{"formula": "SiH3N(C(CH3)(NCH3))(CH3) adsorbed on a cobalt/silicon-terminated CoSi(100) slab", "xc": "detailed balance with unit sticking on optB88-vdW//rev-vdW-DF2", "remark": "the same calculation in rev-vdW-DF2 missed its lab check on binding energies; some starts fell apart, so it may be short-lived", "log10(k_des/s⁻¹) at 200 °C": -7.1, "log10(k_des/s⁻¹) at 300 °C": -2.3, "log10(k_des/s⁻¹) at 400 °C": 1.0}
{"formula": "amorphous InGaZnO4 quenched at 3 K/ps", "case": "Ga atom (bonded to 4 O; 3.19 Å from the defect) at interstitial H (charge +1; as a hydroxyl; nearest metals Ga at 2.3 Å, Ga at 2.6 Å, In at 2.8 Å, In at 3.1 Å and In at 3.1 Å)", "xc": "DFT-r2SCAN", "remark": "not checked against measurements; a learned potential made the glass; without the cell's charged background, about 0.2 eV higher per unit of positive charge; with the core hole its sign may differ", "initial-state contribution to the Ga 1s binding energy shift from the average over Ga atoms in the defect-free film [eV]": 0.06, "Ga 1s binding energy shift in the initial-state approximation, relative to the same atom without the defect [eV]": 0.07}
{"formula": "oxygen vacancy in amorphous In–Ga–Zn–O (In:Ga:Zn = 3:1:1)", "case": "168-atom sample no. 8, Fermi level at the conduction band minimum, against ½O2", "xc": "HISS", "remark": "a learned potential made the glass; not checked against measurements", "E_f + Em (lowest formation energy, long-range migration barrier), q = +2 [eV]": 3.83}
{"formula": "monoclinic (P21/c) Hf0.5Zr0.5O2 with S on 6.25% of the anion sites", "case": "stress-free, one quasi-random Hf16Zr16O60S4 cell", "xc": "DFT-PBEsol", "remark": "not checked against measurements", "average high-frequency dielectric constant ε∞": 5.69}
{"formula": "reaction of [Hf(OH)4(H2O)2] with C4H6O6 in water to give [Hf(C4H3O6)(OH)(H2O)3] and 2 H2O", "case": "ligand, in any protonation state: L-tartrate", "xc": "ωB97M-V/SMD//B3LYP-D4 with no outer waters", "remark": "not checked against measurements, and ωB97M-V/SMD's mean absolute error on binding constants is 8.1 log units", "logarithmic equilibrium constant log K at 25 °C": 10.8, "standard reaction free energy ΔG° at 25 °C [kJ mol⁻¹]": -61.6}
{"formula": "hydroxylated (101) surface of α-cristobalite SiO2 with 4.9 single silanol groups nm⁻²", "case": "etch step (*CH2)(*O)2SiF + HCl(g) → (*O)2SiClF + *CH3 (HCl breaking the Si-C back bond; CH2 in place of one of the site's O neighbours), 1.63 nm² cell", "xc": "r²SCAN+rVV10", "remark": "this method missed its lab check on barriers", "energy barrier from the adsorbed state [eV]": 2.33, "apparent activation barrier relative to the separated reactants [eV]": 1.85, "barrier height for the reverse reaction [eV]": 1.67}
{"formula": "pristine Ru(0001)", "case": "reaction [C6H17N2Si]* + RuCp2 → C5H5* + [C6H17N2Si]Ru(C5H5)* (RuCp2 = bis(cyclopentadienyl)ruthenium) at a full inhibitor layer of bis(dimethylamino)dimethylsilane (bound by SiMe2(NMe2)2 → SiC6H17N2* + ½ H2; 1.9 per nm²), less one molecule per cell,, 1.57 nm² cell", "xc": "r²SCAN+rVV10", "remark": "not checked against measurements", "reaction energy with the products still adsorbed, referenced to the separated reactants [eV]": 0.13}
{"formula": "isolated neutral Rb–Tl atom pair", "case": "lowest electronic state found, relative to the separate atoms", "xc": "scalar-relativistic r²SCAN", "remark": "not checked against measurements; lacks spin-orbit coupling, which matters here", "interaction energy ΔE_int at 1.8 Å [eV]": 13.48, "interaction energy ΔE_int at 2 Å [eV]": 6.820, "interaction energy ΔE_int at 2.2 Å [eV]": 3.344, "interaction energy ΔE_int at 2.4 Å [eV]": 1.503, "interaction energy ΔE_int at 2.6 Å [eV]": 0.546, "interaction energy ΔE_int at 2.8 Å [eV]": 0.080}
{"formula": "Cu", "sg": "#225", "case": "atomic Cl adsorbate on the (111)-oriented surface, unreconstructed, with the A step (close-packed, with a square microfacet), on the vicinal (557) surface with terraces 12.4 Å wide, one Cl per 7.6 Å of step, with Cl at the step, bonded to 2 Cu of the step's edge", "xc": "r²SCAN+rVV10 on rescaled PBEsol geometries", "remark": "not checked against measurements", "relative energy ΔE with respect to the most favorable terrace site [eV]": -0.31}
{"formula": "a shorted capacitor of polar (Pca21) Hf0.5Zr0.5O2 (001) between W(110) electrodes", "case": "8 cation planes thick, ordered alloy, bcc W strained to fit the film, abrupt single-domain model, polarization counted from cubic fluorite", "xc": "PBEsol on r²SCAN+rVV10 geometries", "remark": "not checked against measurements", "Ez in the film (+z along the out-of-plane polarization) [MV/cm]": 1.4}
{"formula": "solid Ir(C6H10)(C5H5) (C6H10 has SMILES C=C(C)C(=C)C)", "case": "molecular crystal, space group P21/c, 4 formula units per primitive cell, hypothetical packing copied from the Co analogue", "xc": "rev-vdW-DF2", "remark": "this method missed its lab check on differences between like compounds", "zero-point energy contribution to the sublimation enthalpy [kJ mol⁻¹]": -3.1}
{"formula": "gaseous 4-CF3C6H4NH2", "case": "name: 4-(trifluoromethyl)aniline", "xc": "ωB97X-D3(BJ)", "Hirshfeld group charge of NH2 [e]": 0.07, "lowest Hirshfeld charge on any C atom not bonded to H [e]": -0.07, "highest Hirshfeld atomic charge of any C without C–H bonds [e]": 0.23, "lowest net Hirshfeld charge on any CH fragment [e]": -0.01, "most positive Hirshfeld fragment charge of any CH unit [e]": 0.02, "per-atom F Hirshfeld charge [e]": -0.09}
{"formula": "amorphous Ga-Zn mixed oxide with a molar Ga-to-Zn ratio of 1:5", "case": "Zn atom (neighbours O at 1.96, 2.01 and 2.06 Å; nearest metal Zn at 2.77 Å; 3.25 Å from the defect) with the most spin in its sphere at an O vacancy holding one H (charge 0; as H on metal; the missing O was bonded to 4 Zn; nearest metals Zn at 1.8 Å, Zn at 1.8 Å, Zn at 2.2 Å, Zn at 2.7 Å and Zn at 3.3 Å)", "xc": "DFT-r2SCAN", "remark": "a learned potential made the glass; it may ionize in a larger cell; this form is never the stable one in HSE06", "s-channel spin population in the atom's projector augmented-wave sphere [electrons]": 0.084, "p component of the local spin magnetization in the PAW sphere [electrons]": 0.059, "atomic d spin population ρd within the PAW radius [electrons]": 0.004}
{"formula": "gas-phase dissociative ionization e⁻ + BH2(OSiMe3) → BH(OSiMe3)⁺ + H + 2 e⁻", "xc": "ωB97M-V//ωB97X-D3(BJ)", "remark": "not checked against measurements", "thermodynamic threshold energy at 0 K [eV]": 9.86}
{"formula": "HfO2 on Si(001) with a nitrided SiO2 interfacial layer", "case": "Si atom (bonded to 1 O at 1.72 Å and 2 Si at 2.44 Å; 0.0 Å from the defect's centre; at the Si/SiO2 interface at the channel's upper face) at a Si dangling bond (backed by two Si and one O) (charge -1; at the Si/SiO2 interface at the channel's upper face) in a stack", "xc": "r²SCAN ΔSCF on HSE06 geometries", "remark": "atoms' shifts narrowly missed their lab check; one small model of the interface; the frozen core made Si's shifts 12% too large in test molecules", "Si 2p core-level binding-energy shift ΔEB from the average peak position inside the pristine silicon [eV]": -0.47}
{"formula": "[SnF(OH)5]²⁻ anion in water", "case": "octahedral, singlet", "xc": "B3LYP-D4/C-PCM with no outer waters", "d(Sn–F) [angstrom]": 2.076, "shortest Sn–OH bond length [angstrom]": 2.073, "longest Sn–OH bond [angstrom]": 2.087}